amorphous In-Ga-Zn oxide (In:Ga:Zn = 3:2:1), O atom (bonded to 2 In and 1 Ga; 3.09 Å from the defect) at an O vacancy (charge 0; the missing O was bonded to 2 In, 1 Ga and 1 Zn; nearest metals Zn at 1.7 Å, Ga at 1.7 Å, In at 2.6 Å, In at 3.0 Å and In at 3.7 Å) by LAK on r²SCAN geometries (remark: such values missed their lab check; a learned potential made the glass) → ¹⁷O quadrupolar coupling constant C_Q 5.01 MHz
amorphous InGaZnO_x (In/Ga/Zn molar ratio 4/2/3), O atom (bonded to 1 In, 2 Ga and 1 Zn; 2.79 Å from the defect) at an O vacancy holding one H (charge +1; as H on metal; the missing O was bonded to 1 In, 1 Ga and 2 Zn; nearest metals Zn at 1.8 Å, Zn at 2.1 Å, In at 2.5 Å, Ga at 2.9 Å and Zn at 3.4 Å) by LAK on r²SCAN geometries (remark: such values missed their lab check; a learned potential made the glass) → ¹⁷O quadrupolar coupling constant C_Q 2.12 MHz
a-InGaZnO4 cooled at a rate of 270 × 10¹² K/s, O atom (of a hydroxyl; neighbours Ga at 2.05 Å (which has 5 O), Ga at 2.10 Å (5 O), Zn at 2.18 Å (4 O); H at 0.966 Å; 0.97 Å from the defect) at interstitial H (charge -1; as a hydroxyl; nearest metals Ga at 2.5 Å, Ga at 2.6 Å, Zn at 2.6 Å, Ga at 2.8 Å and Zn at 2.9 Å) by r2SCAN (remark: such values missed their lab check; a learned potential made the glass; it may ionize in a larger cell; metals trap two of the electrons, and in HSE06 such forms are almost never as stable as charge +1) → ¹⁷O quadrupolar coupling constant C_Q -6.74 MHz, η (EFG) 0.58
amorphous InGaZnO_x (In/Ga/Zn molar ratio 3/1/1), O atom (bonded to 3 In at 2.06 to 2.17 Å), sample 1, generated by quenching, no defect introduced by HSE06 on r²SCAN geometries (remark: such values missed their lab check; a learned potential made the glass) → ¹⁷O quadrupolar coupling constant C_Q 6.55 MHz
amorphous InGaZnO_x (In/Ga/Zn molar ratio 2/3/1), O atom (bonded to 1 Ga and 3 Zn; 3.22 Å from the defect) at an O vacancy holding one H (charge +1; as H on metal; the missing O was bonded to 1 In, 2 Ga and 1 Zn; nearest metals Ga at 2.0 Å, Ga at 2.2 Å, Zn at 2.2 Å, In at 2.6 Å and Ga at 2.9 Å) by r2SCAN (remark: such values missed their lab check; a learned potential made the glass; includes a lasting rearrangement of the glass) → ¹⁷O quadrupolar coupling constant C_Q -1.65 MHz, η (EFG) 0.36
amorphous InGaZnO_x (In/Ga/Zn molar ratio 1/1/4), O atom (bonded to 1 In and 2 Ga at 1.82 to 2.25 Å), sample 2, generated by quenching, no defect introduced by HSE06 on r²SCAN geometries (remark: such values missed their lab check; a learned potential made the glass) → ¹⁷O quadrupolar coupling constant C_Q 5.56 MHz
amorphous In-Ga oxide (In:Ga = 3:1), O atom (bonded to 3 In and 1 Ga; 2.71 Å from the defect) at an O vacancy holding two H (charge +2; as one H on metal and a hydroxyl; the missing O was bonded to 1 In and 2 Ga; nearest metals Ga at 1.7 Å, Ga at 2.2 Å, In at 2.4 Å, In at 3.2 Å and Ga at 3.4 Å) by r2SCAN (remark: such values missed their lab check; a learned potential made the glass; includes a lasting rearrangement of the glass) → ¹⁷O quadrupolar coupling constant C_Q 2.07 MHz, η (EFG) 0.52
amorphous In-Zn oxide (In:Zn = 1:5), O atom (bonded to 1 In and 3 Zn; 2.58 Å from the defect) at interstitial H (charge -1; as H on metal; nearest metals Zn at 1.6 Å, Zn at 1.7 Å, Zn at 2.4 Å, Zn at 2.6 Å and Zn at 3.1 Å) by r2SCAN (remark: such values missed their lab check; a learned potential made the glass; usually not the lowest form at this charge) → ¹⁷O quadrupolar coupling constant C_Q 4.93 MHz, η (EFG) 0.48
indium zinc oxide (amorphous, 1 In per 3 Zn), O atom (bonded to 4 Zn at 1.89 to 2.02 Å), sample 3, generated by quenching, no defect introduced by r²SCAN with semicore states (remark: such values missed their lab check; a learned potential made the glass) → ¹⁷O quadrupolar coupling constant C_Q 1.94 MHz
amorphous InGaZnO_x (In/Ga/Zn molar ratio 1/1/2), O atom (bonded to 1 Ga and 2 Zn; to 1 In, 1 Ga and 2 Zn without the defect; 2.75 Å from the defect) at interstitial H (charge -1; as H on metal; nearest metals Zn at 1.7 Å, In at 1.9 Å, Zn at 2.7 Å, Ga at 2.9 Å and Zn at 3.4 Å) by HSE06 on r²SCAN geometries (remark: such values missed their lab check; a learned potential made the glass; usually not the lowest form at this charge; includes a lasting rearrangement of the glass) → ¹⁷O quadrupolar coupling constant C_Q -3.01 MHz
amorphous In-Ga-Zn oxide (In:Ga:Zn = 4:1:1), O atom (bonded to 3 In at 2.03 to 2.13 Å), defect-free, quenched sample 3 by r²SCAN with semicore states (remark: such values missed their lab check; a learned potential made the glass) → ¹⁷O quadrupolar coupling constant C_Q 5.82 MHz
amorphous Ga-Zn oxide (Ga:Zn = 2:1), O atom (bonded to 1 Ga and 2 Zn at 1.82 to 1.94 Å), defect-free, quenched sample 1 by HSE06 on r²SCAN geometries (remark: such values missed their lab check; a learned potential made the glass) → ¹⁷O quadrupolar coupling constant C_Q 4.61 MHz
amorphous InGaZnO_x (In/Ga/Zn molar ratio 1/3/2), O atom (bonded to 2 Ga and 1 Zn at 1.90 to 1.98 Å), sample 1, generated by quenching, no defect introduced by r2SCAN (remark: such values missed their lab check; a learned potential made the glass) → ¹⁷O quadrupolar coupling constant C_Q 4.64 MHz, η (EFG) 0.63
amorphous In-Ga oxide (In:Ga = 1:1), O atom (bonded to 2 In and 2 Ga; 3.25 Å from the defect) at an O vacancy holding two H (charge +2; as one H on metal and a hydroxyl; the missing O was bonded to 1 In and 2 Ga; nearest metals In at 2.0 Å, Ga at 2.2 Å, Ga at 2.2 Å, Ga at 3.2 Å and In at 3.3 Å) by LAK on r²SCAN geometries (remark: such values missed their lab check; a learned potential made the glass; the structure isn't a minimum in HSE06) → ¹⁷O quadrupolar coupling constant C_Q -1.72 MHz
amorphous Ga-Zn oxide (Ga:Zn = 1:5), O atom (bonded to 1 Ga and 2 Zn; 3.87 Å from the defect) at interstitial H (charge -1; as a hydroxyl; nearest metals Zn at 2.2 Å, Ga at 2.3 Å, Zn at 2.5 Å, Zn at 2.6 Å and Zn at 2.7 Å) by LAK on r²SCAN geometries (remark: such values missed their lab check; a learned potential made the glass; metals trap two of the electrons, and in HSE06 such forms are almost never as stable as charge +1; includes a lasting rearrangement of the glass) → ¹⁷O quadrupolar coupling constant C_Q 3.54 MHz
indium gallium oxide (amorphous, 1 In per 5 Ga), O atom (bonded to 2 In and 1 Ga; 3.45 Å from the defect) at interstitial H (charge -1; as H on metal; nearest metals Ga at 1.6 Å, In at 2.5 Å, Ga at 3.0 Å, Ga at 3.2 Å and Ga at 3.5 Å) by HSE06 on r²SCAN geometries (remark: such values missed their lab check; a learned potential made the glass; usually not the lowest form at this charge) → ¹⁷O quadrupolar coupling constant C_Q 5.01 MHz